DFT results

| Compound | Theory | Remark | Compensating charge density (log10 of the value in cm⁻³) |
|---|---|---|---|
| WSe<sub>2</sub> containing 10^20.65 Nb atoms/cm³, grown at 1100 °C and anion richness 0.52 (0 = anion-poor, 1 = anion-rich) | Our DFT code (r2SCAN) | an upper limit | 12 |
| SnO, doped with 10^19.6 cm⁻³ Na, grown at 400 °C with anion share 1 | Our DFT code (r2SCAN) | an upper limit | 12 |
| WS<sub>2</sub> containing 10^20.35 Ta atoms/cm³, grown at 900 °C and anion richness 0.85 (0 = anion-poor, 1 = anion-rich) | Our DFT code (r2SCAN) | an upper limit | 12 |
| 4H-SiC, doped with 10^18.4 cm⁻³ Al, grown at 1600 °C with anion share 1 | Our DFT code (r2SCAN) | an upper limit | 12 |
| GaAs doped to 10^19 cm⁻³ with zinc, grown at 600 °C in 10^−1 bar of hydrogen with the anion chemical potential a fraction 0.5 of the way from the anion-poor to the anion-rich limit, and subsequently annealed at 450 °C | Our DFT code (r2SCAN) | an upper limit | 12 |
| SnSe containing 10^17.5 Na atoms/cm³, grown at 300 °C and anion richness 1 (0 = anion-poor, 1 = anion-rich) | VASP (PBEsol) | an upper limit | 12 |
| crystal of germanium grown at 700 °C with gallium impurities at a density of 10^19 cm⁻³ | VASP (PBEsol with hybrid band edges) | an upper limit | 12 |
| MoTe2, doped with 10^19.8 cm⁻³ Nb, grown at 550 °C with anion share 0.7 | HSE06 defect energies with mass action | an upper limit | 12 |
| MoS<sub>2</sub> containing 10^19.4 Nb atoms/cm³, grown at 1100 °C and anion richness 0.7 (0 = anion-poor, 1 = anion-rich) | VASP (PBEsol) | an upper limit | 12 |